First-principles data

Formula	Space group	Functional	Calculated band gap [eV]
BiBa4Te2I	I4/mmm	PBEsol	0.4